{"formula": "Sc2S3 (scandium sesquisulfide)", "sg": "Immm", "case": "temperature: 300", "xc": "Boltzmann equation in r2SCAN", "mean lattice thermal conductivity at 300 K by the Boltzmann equation in r2SCAN [W/(m K)]": 10.83, "lattice thermal conductivity in r2SCAN at 300 K in the worst direction [W/(m K)]": 7.61, "ratio of the lattice thermal conductivity in r2SCAN at 300 K in the best direction to that in the worst": 1.8, "mean width of the phonons, as a share of their frequency, in r2SCAN at 300 K [%]": 1.2, "share of the lattice thermal conductivity that is tunnelling between modes at 300 K by the Boltzmann equation in r2SCAN [%]": 1.61}
{"formula": "Be3Sn2P4Se", "sg": "I-4m2", "case": "temperature: 300, grain: 20", "xc": "Boltzmann equation in r2SCAN", "mean lattice thermal conductivity at 300 K by the Boltzmann equation in r2SCAN [W/(m K)]": 33.86, "lattice thermal conductivity in its worst direction at 300 K by the Boltzmann equation in r2SCAN [W/(m K)]": 17.25, "ratio of the best direction's lattice thermal conductivity to the worst's at 300 K by the Boltzmann equation in r2SCAN": 2.44, "mean width of the phonons, as a share of their frequency, at 300 K by the Boltzmann equation in r2SCAN [%]": 0.44, "share of the lattice thermal conductivity that is tunnelling between modes at 300 K by the Boltzmann equation in r2SCAN [%]": 0.32, "mean lattice thermal conductivity in r2SCAN at 300 K in grains of 20 nm [W/(m K)]": 6.32}
{"formula": "bazirite (barium zirconium silicate)", "case": "temperature: 300", "xc": "Boltzmann equation in r2SCAN", "mean lattice thermal conductivity at 300 K by the Boltzmann equation in r2SCAN [W/(m K)]": 2.59, "lattice thermal conductivity in its worst direction at 300 K by the Boltzmann equation in r2SCAN [W/(m K)]": 2.19, "ratio of the best direction's lattice thermal conductivity to the worst's at 300 K by the Boltzmann equation in r2SCAN": 1.56, "mean width of the phonons, as a share of their frequency, at 300 K by the Boltzmann equation in r2SCAN [%]": 1.94, "share of the lattice thermal conductivity that is tunnelling between modes at 300 K by the Boltzmann equation in r2SCAN [%]": 15.14}
{"formula": "LaRh3O6", "sg": "C2/m", "case": "temperature: 300", "xc": "Boltzmann equation in r2SCAN", "mean lattice thermal conductivity at 300 K by the Boltzmann equation in r2SCAN [W/(m K)]": 20.69, "lattice thermal conductivity in r2SCAN at 300 K in the worst direction [W/(m K)]": 6.84, "ratio of the lattice thermal conductivity in r2SCAN at 300 K in the best direction to that in the worst": 4.7, "mean width of the phonons, as a share of their frequency, in r2SCAN at 300 K [%]": 0.7, "share of the lattice thermal conductivity that is tunnelling between modes at 300 K by the Boltzmann equation in r2SCAN [%]": 1.53}
{"formula": "Ru2TaIn", "sg": "Fm-3m", "case": "temperature: 300, grain: 20", "xc": "Boltzmann equation in r2SCAN+rVV10", "remark": "without scattering by electrons", "mean lattice thermal conductivity at 300 K by the Boltzmann equation in r2SCAN [W/(m K)]": 24.19, "lattice thermal conductivity in its worst direction at 300 K by the Boltzmann equation in r2SCAN [W/(m K)]": 24.19, "ratio of the best direction's lattice thermal conductivity to the worst's at 300 K by the Boltzmann equation in r2SCAN": 1.00, "mean lattice thermal conductivity in r2SCAN with dispersion forces at 300 K in grains of 20 nm [W/(m K)]": 7.79}
{"formula": "Zn3BeSe4", "sg": "P-43m", "case": "temperature: 300", "xc": "Boltzmann equation in r2SCAN+rVV10", "mean lattice thermal conductivity at 300 K by the Boltzmann equation in r2SCAN [W/(m K)]": 16.45, "lattice thermal conductivity in r2SCAN with dispersion forces at 300 K in the worst direction [W/(m K)]": 16.5, "ratio of the best direction's lattice thermal conductivity to the worst's at 300 K by the Boltzmann equation in r2SCAN": 1.00, "mean width of the phonons, as a share of their frequency, at 300 K by the Boltzmann equation in r2SCAN [%]": 0.63, "share of the lattice thermal conductivity that is tunnelling between modes at 300 K by the Boltzmann equation in r2SCAN [%]": 0.95}
{"formula": "Ge5Te4Se", "sg": "R3m", "case": "temperature: 300", "xc": "Boltzmann equation in r2SCAN+rVV10", "mean lattice thermal conductivity at 300 K by the Boltzmann equation in r2SCAN [W/(m K)]": 2.05, "lattice thermal conductivity in its worst direction at 300 K by the Boltzmann equation in r2SCAN [W/(m K)]": 1.21, "ratio of the best direction's lattice thermal conductivity to the worst's at 300 K by the Boltzmann equation in r2SCAN": 2.04, "mean width of the phonons, as a share of their frequency, at 300 K by the Boltzmann equation in r2SCAN [%]": 2.71, "share of the lattice thermal conductivity that is tunnelling between modes at 300 K by the Boltzmann equation in r2SCAN [%]": 14.42}
{"formula": "ZrSnO4", "sg": "Cmmm", "case": "temperature: 300", "xc": "Boltzmann equation in r2SCAN", "mean lattice thermal conductivity at 300 K by the Boltzmann equation in r2SCAN [W/(m K)]": 29.51, "lattice thermal conductivity in r2SCAN at 300 K in the worst direction [W/(m K)]": 23.7, "ratio of the best direction's lattice thermal conductivity to the worst's at 300 K by the Boltzmann equation in r2SCAN": 1.66, "mean width of the phonons, as a share of their frequency, at 300 K by the Boltzmann equation in r2SCAN [%]": 1.28, "share of the lattice thermal conductivity that is tunnelling between modes at 300 K by the Boltzmann equation in r2SCAN [%]": 1.14}
{"formula": "Tl2CuCdScTe4", "sg": "P3m1", "case": "temperature: 300", "xc": "Boltzmann equation in r2SCAN", "mean lattice thermal conductivity at 300 K by the Boltzmann equation in r2SCAN [W/(m K)]": 0.67, "lattice thermal conductivity in its worst direction at 300 K by the Boltzmann equation in r2SCAN [W/(m K)]": 0.25, "ratio of the best direction's lattice thermal conductivity to the worst's at 300 K by the Boltzmann equation in r2SCAN": 3.53, "mean width of the phonons, as a share of their frequency, at 300 K by the Boltzmann equation in r2SCAN [%]": 4.93, "share of the lattice thermal conductivity that is tunnelling between modes at 300 K by the Boltzmann equation in r2SCAN [%]": 15.21}
{"formula": "RbKHfTaON3", "sg": "Pbca", "case": "temperature: 300", "xc": "Boltzmann equation in r2SCAN", "mean lattice thermal conductivity at 300 K by the Boltzmann equation in r2SCAN [W/(m K)]": 0.96, "mean width of the phonons, as a share of their frequency, in r2SCAN at 300 K [%]": 4.9, "share of the lattice thermal conductivity that is tunnelling between modes in r2SCAN at 300 K [%]": 51}
{"formula": "ZrSiO4", "sg": "I41/amd", "case": "temperature: 300", "xc": "Boltzmann equation in r2SCAN", "mean lattice thermal conductivity at 300 K by the Boltzmann equation in r2SCAN [W/(m K)]": 21.54, "lattice thermal conductivity in its worst direction at 300 K by the Boltzmann equation in r2SCAN [W/(m K)]": 20.22, "ratio of the best direction's lattice thermal conductivity to the worst's at 300 K by the Boltzmann equation in r2SCAN": 1.20, "mean width of the phonons, as a share of their frequency, at 300 K by the Boltzmann equation in r2SCAN [%]": 0.89, "share of the lattice thermal conductivity that is tunnelling between modes at 300 K by the Boltzmann equation in r2SCAN [%]": 1.67, "observed": "thermal conductivity 5.02 W/(m K) (zircon, ceramic, 298 K)"}
{"formula": "Be3Al2Si6O18 (beryllium aluminum silicate)", "sg": "P6/mcc", "case": "temperature: 300", "xc": "Boltzmann equation in r2SCAN", "mean lattice thermal conductivity at 300 K by the Boltzmann equation in r2SCAN [W/(m K)]": 16.47, "lattice thermal conductivity in its worst direction at 300 K by the Boltzmann equation in r2SCAN [W/(m K)]": 14.68, "ratio of the best direction's lattice thermal conductivity to the worst's at 300 K by the Boltzmann equation in r2SCAN": 1.37, "mean width of the phonons, as a share of their frequency, at 300 K by the Boltzmann equation in r2SCAN [%]": 1.03, "share of the lattice thermal conductivity that is tunnelling between modes at 300 K by the Boltzmann equation in r2SCAN [%]": 6.12, "observed": "thermal conductivity 6.4 W/(m K) (beryl)"}
{"formula": "VO(PO4) (vanadium oxyphosphate)", "sg": "C2", "case": "temperature: 300", "xc": "Boltzmann equation in r2SCAN", "mean lattice thermal conductivity at 300 K by the Boltzmann equation in r2SCAN [W/(m K)]": 5.25, "lattice thermal conductivity in its worst direction at 300 K by the Boltzmann equation in r2SCAN [W/(m K)]": 2.49, "ratio of the best direction's lattice thermal conductivity to the worst's at 300 K by the Boltzmann equation in r2SCAN": 2.94, "mean width of the phonons, as a share of their frequency, at 300 K by the Boltzmann equation in r2SCAN [%]": 1.65, "share of the lattice thermal conductivity that is tunnelling between modes at 300 K by the Boltzmann equation in r2SCAN [%]": 9.77}
{"formula": "MgSi11C11", "sg": "P3m1", "case": "temperature: 300", "xc": "Boltzmann equation in r2SCAN", "mean lattice thermal conductivity at 300 K by the Boltzmann equation in r2SCAN [W/(m K)]": 113.56, "lattice thermal conductivity in its worst direction at 300 K by the Boltzmann equation in r2SCAN [W/(m K)]": 53.14, "ratio of the best direction's lattice thermal conductivity to the worst's at 300 K by the Boltzmann equation in r2SCAN": 2.71, "mean width of the phonons, as a share of their frequency, at 300 K by the Boltzmann equation in r2SCAN [%]": 0.21, "share of the lattice thermal conductivity that is tunnelling between modes at 300 K by the Boltzmann equation in r2SCAN [%]": 0.30}
{"formula": "Y2O3 (yttria)", "sg": "R-3c", "case": "temperature: 300, grain: 20", "xc": "Boltzmann equation in r2SCAN", "mean lattice thermal conductivity at 300 K by the Boltzmann equation in r2SCAN [W/(m K)]": 13.36, "lattice thermal conductivity in its worst direction at 300 K by the Boltzmann equation in r2SCAN [W/(m K)]": 12.60, "ratio of the best direction's lattice thermal conductivity to the worst's at 300 K by the Boltzmann equation in r2SCAN": 1.09, "mean width of the phonons, as a share of their frequency, at 300 K by the Boltzmann equation in r2SCAN [%]": 1.58, "share of the lattice thermal conductivity that is tunnelling between modes at 300 K by the Boltzmann equation in r2SCAN [%]": 2.43, "mean lattice thermal conductivity in r2SCAN at 300 K in grains of 20 nm [W/(m K)]": 4.2, "observed": "Y2O3 (cubic, Ia-3): thermal conductivity 14 W/(m K) (polycrystal, 300 K)"}
{"formula": "Sr3MoO6", "sg": "P21/c", "case": "temperature: 300", "xc": "Boltzmann equation in r2SCAN", "mean lattice thermal conductivity at 300 K by the Boltzmann equation in r2SCAN [W/(m K)]": 1.33, "lattice thermal conductivity in its worst direction at 300 K by the Boltzmann equation in r2SCAN [W/(m K)]": 1.19, "ratio of the best direction's lattice thermal conductivity to the worst's at 300 K by the Boltzmann equation in r2SCAN": 1.19, "mean width of the phonons, as a share of their frequency, in r2SCAN at 300 K [%]": 5.0, "share of the lattice thermal conductivity that is tunnelling between modes in r2SCAN at 300 K [%]": 43}
{"formula": "Cs2SnTe3", "sg": "P21/c", "case": "temperature: 300", "xc": "Boltzmann equation in r2SCAN+rVV10", "mean lattice thermal conductivity at 300 K by the Boltzmann equation in r2SCAN [W/(m K)]": 0.19, "lattice thermal conductivity in its worst direction at 300 K by the Boltzmann equation in r2SCAN [W/(m K)]": 0.17, "ratio of the best direction's lattice thermal conductivity to the worst's at 300 K by the Boltzmann equation in r2SCAN": 1.28, "mean width of the phonons, as a share of their frequency, in r2SCAN with dispersion forces at 300 K [%]": 7.0, "share of the lattice thermal conductivity that is tunnelling between modes in r2SCAN with dispersion forces at 300 K [%]": 61}
{"formula": "Ag5Mn4Ga5CrTe15", "sg": "Cm", "case": "temperature: 300", "xc": "Boltzmann equation in r2SCAN", "remark": "without scattering by spins", "mean lattice thermal conductivity at 300 K by the Boltzmann equation in r2SCAN [W/(m K)]": 1.03, "lattice thermal conductivity in its worst direction at 300 K by the Boltzmann equation in r2SCAN [W/(m K)]": 0.91, "ratio of the best direction's lattice thermal conductivity to the worst's at 300 K by the Boltzmann equation in r2SCAN": 1.25}
{"formula": "Hf2(BO4)(PO4)", "sg": "I-4m2", "case": "temperature: 300, grain: 20", "xc": "Boltzmann equation in r2SCAN", "mean lattice thermal conductivity at 300 K by the Boltzmann equation in r2SCAN [W/(m K)]": 18.36, "lattice thermal conductivity in its worst direction at 300 K by the Boltzmann equation in r2SCAN [W/(m K)]": 17.07, "ratio of the best direction's lattice thermal conductivity to the worst's at 300 K by the Boltzmann equation in r2SCAN": 1.23, "mean width of the phonons, as a share of their frequency, at 300 K by the Boltzmann equation in r2SCAN [%]": 1.00, "share of the lattice thermal conductivity that is tunnelling between modes at 300 K by the Boltzmann equation in r2SCAN [%]": 2.00, "mean lattice thermal conductivity in r2SCAN at 300 K in grains of 20 nm [W/(m K)]": 4.8}
{"formula": "CoAl3O6", "sg": "R3", "case": "temperature: 300, grain: 20", "xc": "Boltzmann equation in r2SCAN", "mean lattice thermal conductivity at 300 K by the Boltzmann equation in r2SCAN [W/(m K)]": 35.81, "lattice thermal conductivity in its worst direction at 300 K by the Boltzmann equation in r2SCAN [W/(m K)]": 34.79, "ratio of the best direction's lattice thermal conductivity to the worst's at 300 K by the Boltzmann equation in r2SCAN": 1.09, "mean width of the phonons, as a share of their frequency, at 300 K by the Boltzmann equation in r2SCAN [%]": 0.57, "share of the lattice thermal conductivity that is tunnelling between modes at 300 K by the Boltzmann equation in r2SCAN [%]": 0.77, "mean lattice thermal conductivity in r2SCAN at 300 K in grains of 20 nm [W/(m K)]": 10.2}
{"formula": "BaBi2Si3O9(TeO3)", "sg": "P213", "case": "temperature: 300", "xc": "Boltzmann equation in r2SCAN", "mean lattice thermal conductivity at 300 K by the Boltzmann equation in r2SCAN [W/(m K)]": 1.64, "lattice thermal conductivity in its worst direction at 300 K by the Boltzmann equation in r2SCAN [W/(m K)]": 1.64, "ratio of the best direction's lattice thermal conductivity to the worst's at 300 K by the Boltzmann equation in r2SCAN": 1.00, "mean width of the phonons, as a share of their frequency, in r2SCAN at 300 K [%]": 3.1, "share of the lattice thermal conductivity that is tunnelling between modes at 300 K by the Boltzmann equation in r2SCAN [%]": 30.01}
{"formula": "ZrSn2O6", "sg": "Cmmm", "case": "temperature: 300", "xc": "Boltzmann equation in r2SCAN", "mean lattice thermal conductivity at 300 K by the Boltzmann equation in r2SCAN [W/(m K)]": 27.10, "lattice thermal conductivity in r2SCAN at 300 K in the worst direction [W/(m K)]": 22.0, "ratio of the best direction's lattice thermal conductivity to the worst's at 300 K by the Boltzmann equation in r2SCAN": 1.69, "mean width of the phonons, as a share of their frequency, at 300 K by the Boltzmann equation in r2SCAN [%]": 1.10}
{"formula": "CaZrO3 (calcium zirconium oxide)", "sg": "R-3", "case": "temperature: 300", "xc": "Boltzmann equation in r2SCAN", "mean lattice thermal conductivity at 300 K by the Boltzmann equation in r2SCAN [W/(m K)]": 10.03, "lattice thermal conductivity in r2SCAN at 300 K in the worst direction [W/(m K)]": 8.50, "ratio of the best direction's lattice thermal conductivity to the worst's at 300 K by the Boltzmann equation in r2SCAN": 1.27, "mean width of the phonons, as a share of their frequency, at 300 K by the Boltzmann equation in r2SCAN [%]": 1.78, "share of the lattice thermal conductivity that is tunnelling between modes at 300 K by the Boltzmann equation in r2SCAN [%]": 3.55, "observed": "CaZrO3 (Pnma): thermal conductivity 4.6 W/(m K) (commercial dielectric ceramic grade)"}
{"formula": "ordered In0.5Al0.5Sb", "sg": "R3m", "case": "temperature: 300", "xc": "Boltzmann equation in r2SCAN+rVV10", "mean lattice thermal conductivity at 300 K by the Boltzmann equation in r2SCAN [W/(m K)]": 16.37, "lattice thermal conductivity in its worst direction at 300 K by the Boltzmann equation in r2SCAN [W/(m K)]": 13.26, "ratio of the best direction's lattice thermal conductivity to the worst's at 300 K by the Boltzmann equation in r2SCAN": 1.35, "mean width of the phonons, as a share of their frequency, at 300 K by the Boltzmann equation in r2SCAN [%]": 0.52, "share of the lattice thermal conductivity that is tunnelling between modes at 300 K by the Boltzmann equation in r2SCAN [%]": 0.21}